Si(111):Cl with one Cl on every top-layer Si atom, plus 6.9 adsorbed Cl per nm², removal of one surface atom as SiCl2(g), 1.15 nm² supercell / rev-vdW-DF2//r²SCAN+rVV10 (remark: not checked against measurements; a rebuilt layer, which a real surface needn't reach; an upper bound) / E_removal (easiest site found, any ligands from the surface) 1.46 eV
Ir(111) slab, initially bare, with F surface coverage of 7.9 atoms per square nanometre, removal of one surface atom as IrF4(g), 0.76 nm² supercell / r²SCAN+rVV10 (remark: not checked against measurements; an upper bound) / E_removal (easiest site found, any ligands from the surface) 5.43 eV
InGaZnO₄ (amorphous, initially bare) after HBr adsorption to a surface coverage of 7.7 per square nanometer, removal of one surface atom as GaBr3(g), 1.16 nm² supercell / HSE06//r²SCAN+rVV10 (remark: not checked against measurements; a rebuilt layer, which a real surface needn't reach; an upper bound; one patch of a glass that a learned potential made) / E_removal (easiest site found, any ligands from the surface) 1.25 eV
initially bare Si0.5Ge0.5(100), with buckled dimers (p(2×2)), after adsorbing 16.3 F per nm², removal of one surface atom as SiF4(g), 1.23 nm² supercell / HSE06//r²SCAN+rVV10 (remark: not checked against measurements; a rebuilt layer, which a real surface needn't reach; an upper bound; one random arrangement of the alloy) / E_removal (easiest site found, any ligands from the surface) 0.62 eV
fluorinated ZrO₂(001) (monoclinic), 7.5 bridging F nm⁻², after adsorption of 1.9 HF nm⁻², removal of one surface atom as H2O(g), 1.07 nm² supercell / RPBE//r²SCAN+rVV10 (remark: not checked against measurements; an upper bound) / E_removal (easiest site found, any ligands from the surface) 0.84 eV
H/Ge(100), coverage 4.7 H nm⁻², adsorbed on the clean p(2×2) buckled-dimer reconstruction, removal of one surface atom as GeH2(g), 1.28 nm² supercell / rev-vdW-DF2//r²SCAN+rVV10 (remark: not checked against measurements; an upper bound) / E_removal (easiest site found, any ligands from the surface) 4.11 eV
previously adsorbate-free (100) face of MgO loaded with 8.5 HCl per square nanometer, removal of one surface atom as H2O(g), 1.41 nm² supercell / RPBE//r²SCAN+rVV10 (remark: not checked against measurements; a rebuilt layer, which a real surface needn't reach; an upper bound) / E_removal (easiest site found, any ligands from the surface) 1.57 eV
clean TiN(100) surface after uptake of 1.4 Br atoms/nm², removal of one surface atom as TiBr(g), 0.71 nm² supercell / r²SCAN+rVV10 (remark: not checked against measurements; an upper bound) / E_removal (easiest site found, any ligands from the surface) 7.88 eV
(1̄11) surface of monoclinic HfO₂, bare at first, then loaded with 6.9 HF per nm², removal of one surface atom as HfF4(g), 1.31 nm² supercell / rev-vdW-DF2//r²SCAN+rVV10 (remark: not checked against measurements; a rebuilt layer, which a real surface needn't reach; an upper bound) / E_removal (easiest site found, any ligands from the surface) 5.82 eV
clean RuAl(110) surface after uptake of 8.0 Cl atoms/nm², removal of one surface atom as AlCl3(g), 1.00 nm² supercell / RPBE//r²SCAN+rVV10 (remark: not checked against measurements; an upper bound; r2SCAN+rVV10's magnetism here may be an artefact) / E_removal (easiest site found, any ligands from the surface) 1.91 eV
Cu(111) slab, initially bare, with O surface coverage of 4.6 atoms per square nanometre, removal of one surface atom as CuO(g), 0.66 nm² supercell / RPBE//r²SCAN+rVV10 (remark: not checked against measurements; an upper bound) / E_removal (easiest site found, any ligands from the surface) 4.09 eV
rearranged form of bare C54-TiSi2(001), after adsorbing 0.6 H per nm², removal of one surface atom as Ti(g), 1.57 nm² supercell / r²SCAN+rVV10 (remark: not checked against measurements; an upper bound) / E_removal (easiest site found, any ligands from the surface) 6.91 eV